DFT results

Task: estimate the r²SCAN result for Ba$_2$PtAu$_2$ [C2/m, no. 12].
Answer: ε$_1$ at 633 nm 3.5 and ε″(633 nm) 11

Q: What does r²SCAN give for SrAg$_4$Bi$_2$ [R-3m, no. 166]?
A: The ε$_1$ at 633 nm is 6.7 and the ε″(633 nm) is 26.

Task: estimate the r²SCAN result for Sr$_2$Pd$_4$CuGa$_3$ [P-4m2, no. 115].
Answer: ε$_1$ at 633 nm -9.4 and ε″(633 nm) 11

Task: estimate the r²SCAN result for Ni$_8$ZnGe$_2$ [Immm, no. 71].
Answer: ε$_1$ at 633 nm -11 and ε″(633 nm) 17